| formula | symmetry | system | method | remark | result |
|---|---|---|---|---|---|
| BZBP (Ba3ZnB5O10(PO4)) | Pmn21, No. 31 | (111) face | band alignment in G0W0 (on r2SCAN's bands) | from the mean of two faces 1.4 eV apart; a learned potential puts a cut that couldn't be used 0.24 J/m² lower | ionisation potential of the most stable crystal face from one-shot GW 8.56 eV; depth of the G0W0 conduction band minimum below the vacuum level at the most stable surface 0.50 eV |
| NaPt2Te3(0001) surface | P-3m1, No. 164 | slab: large | RPBE | relaxed again to a c axis 11% longer than its try's | RPBE-calculated oxygen adsorption energy ΔE_O* 1.92 eV; RPBE E_ad(CO) -0.16 eV; difference in adsorption energy (O minus CO) calculated with the RPBE functional 2.086 eV |
| ScB3O6 | Ibam, No. 72 | - | r2SCAN meta-GGA | - | ρ_calc 3.24 g/cc; E_hull (compound itself excluded from the hull) 65 meV per atom; cohesive energy 6.78 eV per atom |
| LuPt3B | P4mm, No. 99 | - | r2SCAN meta-GGA | - | ρ_calc 16.53 g/cc; E_hull (compound itself excluded from the hull) -10 meV per atom; cohesive energy 6.49 eV per atom; D(E_F) 0.16 per eV per atom |
| Tl2Mn3F8 | Cmmm | - | r2SCAN+U | - | K_0 74 GPa |
| EuMnO3 | Pnma | - | r2SCAN meta-GGA | - | formation energy -2.75 eV per atom |
| MgZnS2 | P-4m2, No. 115 | - | r2SCANh | - | net spin moment 0.00 μB/atom |
| HfVAs | I4/mmm, No. 139 | - | r2SCAN meta-GGA | - | ρ_calc 10.32 g/cc; E_hull (compound itself excluded from the hull) 12 meV per atom; cohesive energy 5.51 eV per atom; D(E_F) 0.49 per eV per atom |
| Bi12GeO20 | I23, No. 197 | - | r2SCAN+rVV10 | - | formation energy -1.43 eV per atom |
| Sr2Cu3Sn5(211) surface | Ibam, No. 72 | - | r2SCAN meta-GGA | - | surface energy per unit area 0.64 J m-2 |
| Sr8Co8O23 | I4/mmm | - | r2SCAN meta-GGA | - | V/N 11.4 Å^3/atom |
| polar orthorhombic zirconia | - | beryllium interstitial | r2SCAN, against HSE06's band edges | - | defect donor level below the conduction band edge 0.66 eV; acceptor CTL w.r.t. VBM 4.83 eV; depth of the defect's deepest level from the nearer band edge 1.21 eV |
| orthorhombic perovskite lanthanum indate | - | - | DFT (PBEsol) | - | theoretical E_g 2.88 eV |
| CdSbP(11-2) surface | C2, No. 5 | - | r2SCAN+rVV10 | - | semi-local DFT ionization potential (IP) 4.97 eV; χ (semilocal DFT) 4.54 eV |
| Na2VO3 | Pnma, No. 62 | - | r2SCAN+rVV10 | the magnetic order is undecided | net spin moment 0.17 μB/atom |
| Gd4PdO7 | P-1, No. 2 | - | r2SCAN meta-GGA | the magnetic order is undecided | largest atomic magnetic moment 6.86 μ_B; saturation magnetisation μ_0M_s 0.49 T; magnetic energy difference ΔE = E_other − E_FM (lowest-energy other order) -3 meV per magnetic atom |